DFT results

clean (111) surface of iridium, surface Ir atom (bonded to 9 Ir, and to B of the adsorbate; 0.1 Å above the adsorbate-free surface's top heavy atom) beside reacted BH3 (split into BH (on Ir) and 2 × H (on Ir)), θ = 0.98 nm⁻²
functional: RPBE ΔSCF on r2SCAN+rVV10 geometries
remark: its lab check passed, but had no case like this; other products may be lower
core-level Ir 4f7/2 binding energy (from the Fermi level, calibrated to one measured line): 60.40 eV
core-level Ir 4f7/2 binding-energy shift (relative to the substrate's own line): -0.41 eV